silanol-terminated SiO₂ (α-cristobalite, (101) face) with 4.9 single ≡Si–OH sites per nm², Ta atom (in Cl3HTa; bonded to H and 3 Cl, and to 2 O of the surface) of the adsorbed product of the step O-TaCl4* + SiH4 → O-TaHCl3* + SiH3Cl (earlier: TaCl5 binds at O-H and loses Cl as HCl), surface coverage 0.61 nm⁻²
functional: HSE06 ΔSCF on r2SCAN+rVV10 geometries
remark: not checked against measurements; the product may have lower forms; less sure for a transition metal in a compound
Ta 4f7/2 binding energy shift relative to Ta bonded to 5 Cl in gas-phase TaCl₅: -1.22 eV

bare W(110) surface, Ta atom (in C8H24N4Ta; bonded to 4 N, and to 2 W of the surface) of reacted Ta(NMe2)5 (split into C8H24N4Ta (on W) and C2H6N (on W)), surface coverage 0.88 nm⁻²
functional: r2SCAN ΔSCF on r2SCAN+rVV10 geometries
remark: not checked against measurements; other products may be lower; less sure for a transition metal in a compound
core-level Ta 4f7/2 binding-energy shift (relative to Ta bonded to 5 N in gaseous Ta(NMe2)5, after adding the adsorbate-free surface's work function): -1.00 eV
initial-state part of the Ta 4f7/2 shift (relative to Ta bonded to 5 N in gaseous Ta(NMe2)5, after adding the adsorbate-free surface's work function): 1.68 eV
final-state (screening) part of the Ta 4f7/2 shift (relative to Ta bonded to 5 N in gaseous Ta(NMe2)5, after adding the adsorbate-free surface's work function): -2.68 eV

uncovered, distorted (100) face of TaN in its cubic phase, surface Ta atom (bonded to 5 N, and to O of the adsorbate; 0.1 Å below the adsorbate-free surface's top heavy atom; Ta-N 1.96 to 2.35 Å, Ta-adsorbate O 1.94 Å) beside reacted O3 (split into 3 × O (on Ta)), surface coverage 0.65 nm⁻²
functional: r2SCAN ΔSCF on r2SCAN+rVV10 geometries
remark: its lab check passed, but had no case like this; the thin slab distorts; the surface is metastable, as it has a lower form; the slab is probably too thin, so it may be 0.4 eV off; other products may be lower
Ta 4f7/2 core-level shift with respect to the substrate line: 0.53 eV
initial-state contribution to the Ta 4f7/2 core-level shift relative to the substrate peak: 0.35 eV
final-state contribution to the Ta 4f7/2 core-level shift relative to the substrate peak: 0.18 eV

HfO₂(001) (monoclinic, hydroxylated, bridging OH at 7.6 nm⁻²), Ta atom (in Cl4Ta; bonded to 4 Cl, and to 2 O of the surface) of the adsorbed product of the step O-H* + TaCl5 → O-TaCl4* + HCl, surface coverage 0.95 nm⁻²
functional: PBEsol ΔSCF on r2SCAN+rVV10 geometries
remark: not checked against measurements; the product may have lower forms; less sure for a transition metal in a compound
Ta 4f7/2 binding energy shift relative to Ta bonded to 5 Cl in gas-phase TaCl₅: -2.24 eV

non-crystalline InGaZnO₄ carrying 6.9 OH per nm² of surface, Ta atom (in Cl4Ta; bonded to 4 Cl, and to 2 O of the surface) of reacted TaCl5 (split into Cl4Ta (on In and O) and Cl (on Ga)), surface coverage 0.86 nm⁻²
functional: PBEsol ΔSCF on r2SCAN+rVV10 geometries
remark: not checked against measurements; one small patch, and a learned potential made the glass; the surface is metastable, as it has a lower form; other products may be lower; less sure for a transition metal in a compound
Ta 4f7/2 binding energy shift relative to Ta bonded to 5 Cl in gas-phase TaCl₅: -2.58 eV

bare RuAl(110), Ta atom (bonded to 5 Cl, and to Al of the surface) of intact adsorbed TaCl5, coverage 1.00 per nm²
functional: PBEsol ΔSCF on r2SCAN+rVV10 geometries
remark: not checked against measurements; at best metastable, as a reacted form is lower; less sure for a transition metal in a compound
shift in Ta 4f7/2 core ionisation energy (binding energy plus adsorbate-free surface work function) relative to tantalum attached to 5 Cl in TaCl₅ gas: -4.28 eV

Si(100)-(2×1), with one OH and one H on each dimer, and every OH on the same side of the row, Ta atom (bonded to 5 N, and to O of the surface) of intact adsorbed Ta(NMe2)5, coverage 0.85 per nm²
functional: HSE06 ΔSCF on r2SCAN+rVV10 geometries
remark: not checked against measurements; less sure for a transition metal in a compound
core-level Ta 4f7/2 binding-energy shift (relative to Ta bonded to 5 N in gaseous Ta(NMe2)5): -0.42 eV

bare Ru(0001) surface, Ta atom (bonded to 5 F, and to Ru of the surface) of intact adsorbed TaF5, surface coverage 0.99 nm⁻²
functional: r2SCAN ΔSCF on r2SCAN+rVV10 geometries
remark: not checked against measurements; less sure for a transition metal in a compound
shift in Ta 4f7/2 core ionisation energy (binding energy plus adsorbate-free surface work function) relative to tantalum attached to 5 F in TaF₅ gas: -5.17 eV
initial-state Ta 4f7/2 binding energy shift (vs. Ta bound to 5 F in gaseous TaF₅, work function of the adsorbate-free surface added): -1.08 eV
screening contribution to the Ta 4f7/2 binding energy shift with respect to Ta bound to 5 F in gaseous TaF₅, with the work function of the adsorbate-free surface added: -4.09 eV